Simulation summary

We ran HSE06 on the (010) surface plane of In4GaAs4Sb (space group Imm2, No. 44) (slab thickness = 8.6 Å) and found that its CBM depth below vacuum is 3.81 eV.
When the (10-10) surface plane of titanium manganese oxide (TiMn2O6) (space group P-31m, No. 162) (slab thickness = 16.5 Å) is calculated with PBEsol+DMFT (remark: not the ground state), the maximum long-time d-shell magnetic moment in the paramagnetic phase is 2.893 μB and the maximum short-time (τ = 0) d-shell moment is 3.103 μB.
When BaCaPt2Ga2 intermetallic (space group P-3m1, No. 164) is calculated with r2SCAN, the density of states within about 0.2 eV of the Fermi energy is 0.496 states/eV per atom.
We ran HISS on VSe2 (space group R3m) and found that its magnetization M is 0.33 μB/atom.
We ran r2SCAN on a neutral V_Se center (5-fold site) in rubidium potassium selenide (RbKSe5) (space group Cm, No. 8) (28 atoms/cell) and found that its mean outward NN displacement Δr around the defect is -0.059 Å and its maximum host-atom displacement Δr_max is 0.461 Å.
When Fe2Co3 intermetallic (space group R-3m, No. 166) is calculated with SevenNet-l3i5 (machine-learned potential), the V/N is 11.1 A^3/atom.
When a Zn_Hg center (4-fold site) in Cs2H2Hg3OI8 (space group P1, No. 1) (1/6 substitution) is calculated with r2SCAN+D3(BJ)-ATM, the theoretical largest energy gap near the Fermi level is 2.131 eV and the theoretical gap between the highest occupied and lowest unoccupied levels is 2.131 eV.
When the (100) surface plane of Rb2N3I (space group P4/mbm, No. 127) (slab thickness = 15.5 Å) is calculated with HISS, the ionization potential is 6.35 eV.
We ran LDA on Ga3Al2N3SbAs (space group Cm, No. 8) (remark: doubtful) and found that its density of states within about 0.4 eV of the Fermi energy is 0.118 states/eV per atom.
When a neutral V_Pt center (5-fold site) in strontium ruthenium platinum germanide (Sr2RuPt3Ge4) (space group P-4m2, No. 115) (supercell size: 30 atoms, reference: pure elements) is calculated with MACE-MPA-0 (machine-learned potential), the E_form is 1.80 eV.
We ran r2SCAN on Ga2Al11GeB2N16 (space group Fmm2, No. 42) and found that its lattice parameter a is 12.16 Å, its b lattice parameter is 12.36 Å and its cell parameter along the c axis is 8.521 Å.
When the (10-10) surface plane of hafnium nickel germanide (HfNi3Ge2) (space group P6_3/mmc, No. 194) (slab thickness = 3.5 Å) is calculated with HSE06, the theoretical band gap is 0.00 eV.
When Sr3Sn2GeF18 (space group Immm, No. 71) is calculated with HSE06, the mean Ge–neighbor distance (6 nearest neighbors) is 1.807 Å.
We ran HSEsol on the (11-20) surface plane of Ba2Au3 intermetallic (space group R-3m, No. 166) (slab thickness = 11.9 Å) (remark: doubtful: it includes the strain energy of another functional's geometry) and found that its surface energy per unit area is 0.62 J m⁻².
We ran SOGGA on the (110) surface plane of TiRh2Al3 intermetallic (space group P4/mmm, No. 123) (slab thickness = 8.3 Å) (remark: doubtful: it includes the strain energy of another functional's geometry) and found that its surface energy per unit area is 2.16 J m⁻².
We ran HSE06 on a Ge_Al center in NbCo3Ni3Al intermetallic (space group Amm2, No. 38) (1/4 substitution) (remark: doubtful: the cell isn't fully relaxed) and found that its energy of substitution is 0.80 eV.
When a Ga_Al center (next to 6 Rh and 2 Ru) in RuRh5Al6 intermetallic (space group Immm, No. 71) (1/12 substitution) is calculated with PET-OMAD-S (machine-learned potential), the energy of substitution is 0.71 eV.
When Pb4CdS3Se2 (space group R3m, No. 160) is calculated with HSE06, the formation energy from the elements is -0.58 eV per atom.
We ran r2SCAN on the (100) surface plane of Cu5GaAl2 intermetallic (space group I4/mmm, No. 139) (slab thickness = 8.4 Å) and found that its mean nearest-neighbor separation is 2.491 Å, its slab thickness between the outermost nuclei is 6.494 Å and its shortest interatomic distance is 2.455 Å.
When a Zn_In center (site 1 of 8) in In8P2As3Sb3 (space group Cm, No. 8) (1/24 substitution) is calculated with PBEsol (remark: doubtful), the total spin magnetic moment of the cell is 0.321 μB and the maximum spin magnetic moment on a single atom is 0.037 μB.
When a neutral V_Rb center in cesium rubidium tin oxide (CsRbSn2O3) (space group R-3m, No. 166) (28 atoms/cell) is calculated with HSE06, the theoretical largest energy gap near the Fermi level is 1.915 eV and the theoretical gap between the highest occupied and lowest unoccupied levels is 0.000 eV.
We ran HSE06 on a (100) slab of cobalt silicide (Co3Si) (ca. 8 Å thick, outermost cobalt exchanged for iron) (remark: doubtful: the cells may differ in a second way, such as a distortion that only some of them made, so their differences needn't come from the stated change) and found that its work function Φ is 4.65 eV.
We ran PBEsol on Sr substituting for Zr in monoclinic ZrO2 (space group P21/c) (1 in 8) and found that its lattice parameter a is 5.238 Å, its b lattice parameter is 5.260 Å, its cell parameter along the c axis is 5.409 Å, its mean dopant–neighbour distance over the 7 closest atoms is 2.442 Å and its relative change in mean atomic volume is 5.399 %.
We ran mBEEF on an In_Sn center in CuSnBi intermetallic (space group F-43m, No. 216) (1/8 substitution) (remark: doubtful: it includes the strain energy of another functional's geometry) and found that its energy of substitution is -0.34 eV.
We ran r2SCAN+SOC on a neutral Pt vacancy (site 3 of 3) in PdPt3Ge2 (space group Pmc21) (24-atom cell) and found that its density of states within about 0.4 eV of the Fermi energy is 0.224 states/eV per atom.
When a neutral V_N center in titanium molybdenum nitride (TiMoN) (space group P4/nmm, No. 129) (24 atoms/cell) is calculated with r2SCAN, the density of states within about 0.4 eV of the Fermi energy is 0.497 states/eV per atom.
When a neutral P vacancy (site 1 of 7) in In3GaAl3P7 (space group Cm) (42-atom cell) is calculated with r2SCAN, the mean outward NN displacement Δr around the defect is -0.166 Å and the maximum host-atom displacement Δr_max is 0.757 Å.
We ran PBEsol on a neutral Ru-on-Mo antisite in MoRu4Al3 (space group I4/mmm) (32-atom cell) and found that its density of states within about 0.4 eV of the Fermi energy is 0.592 states/eV per atom.
When a neutral N interstitial in PdNiGe (space group P4/nmm) (24-atom cell) is calculated with optB88-vdW, the density of states within about 0.4 eV of the Fermi energy is 0.422 states/eV per atom.
We ran HSE06 on the (10-10) surface plane of strontium silver copper antimonide (SrAgCu2Sb2) (space group P-3m1, No. 164) (slab thickness = 3.8 Å) and found that its theoretical band gap is 0.00 eV.
We ran MS-B86bl on the (110) surface plane of scandium niobium oxide (ScNbO4) (space group C2/m, No. 12) (slab thickness = 11.1 Å) and found that its ionization potential is 6.84 eV.
When a Si_C center in ZrTiCSe (space group P6_3mc, No. 186) (1/8 substitution) is calculated with HSE06, the density of states within about 0.4 eV of the Fermi energy is 0.239 states/eV per atom.